Simulation summary

rhombohedral Ag2PdCl6 (space group R-3, no. 148) by LDA → theoretical least direct gap 0.77 eV
monoclinic Gd2Mo2C2N (space group C2/m, no. 12) by r²SCAN → largest atomic moment 6.94 μB, magnetisation 0.00 T, size of the spin polarisation at Fermi level 0.0 %, lead of parallel spins over the best other order -4 meV per magnetic atom
monoclinic Rb6W2MoO12 (space group C2/m, no. 12) by r2SCAN, of the electrons alone, at long wavelengths → refractive index 1.600, birefringence 0.013
tetragonal BaSbTe3F (space group P4/nmm, no. 129) by r2SCAN+rVV10, for the best-conducting or the mean polarisation → energy of the lowest plasmon for the best-conducting or the mean polarisation 4.90 eV
rhombohedral TlPbCl3 (space group R3c, no. 161) by DD-r2SCANH with spin-orbit coupling → excess of the least direct gap over the band gap by DD-r2SCANH 0.03 eV
hexagonal KMo3S3 (space group P63/m, no. 176) by r²SCAN → density 4.68 g/cm³, energy above competing phases -85 meV/atom, cohesive energy 4.75 eV/atom
Ti6TcP (space group Pm-3) by a learned potential, which relaxed it where DFT didn't → volume, as a learned potential alone relaxes it 15.58 Å³ per atom, formation energy, as a learned potential alone relaxes it -0.313 eV per atom, energy above rivals, as a learned potential alone relaxes it 257 meV per atom
hexagonal RbGe3TaO9 (space group P-6c2, no. 188) by r2SCAN+rVV10 → density 4.79 g/cm³, energy above competing phases 33 meV/atom, cohesive energy 5.60 eV/atom
tetragonal MgIn2SiP4 (space group I-42m, no. 121) by r²SCAN (remark: without LO-TO splitting) → highest zone-center phonon 459 cm-1
tetragonal PtCdSn (space group P4/nmm, no. 129) by r²SCAN → formation energy -0.41 eV/atom
orthorhombic Ca2Ir2Ge (space group Immm, no. 71) by r²SCAN → density 8.75 g/cm³, energy above competing phases 73 meV/atom, cohesive energy 5.10 eV/atom, states at Fermi level 0.53 per eV per atom
Mg2Rh (space group I4/mmm) by PET-MAD, in a cluster expansion on structures that the potential relaxed and DFT didn't → disordering temperature by a learned potential's cluster expansion 2508 K, temperature of full disorder by a learned potential's cluster expansion 2740 K, share of antisites at 1000 K by a learned potential's cluster expansion 0.0 %, ordering energy by a learned potential's cluster expansion 224 meV per atom
hexagonal ReBeB4 (space group P-6m2, no. 187) by r²SCAN → magnetic moment 0.00 μB/atom
trigonal Cd2SeCl2 (space group P3m1, no. 156) by r2SCAN+rVV10 → volume 26.0 Å³/atom
cubic DyRhBi (space group F-43m, no. 216) by a learned potential, Reuss's bound at 300 K, on a structure that the potential relaxed and DFT didn't → Reuss bulk modulus at 300 K by a learned potential 94.4 GPa
Y2Ti2O5S2 (space group I4/mmm), temperature: 300 by Boltzmann equation in PET-MAD, on a structure that the potential relaxed and DFT didn't → share of the lattice thermal conductivity that is tunnelling between modes at 300 K by the Boltzmann equation in a learned potential 7 %, share of the heat-carrying phonons' scattering that is by four-phonon collisions at 300 K by the Boltzmann equation in a learned potential 6 %, free path beyond which half of the heat is carried at 300 K by the Boltzmann equation in a learned potential 19.1 nm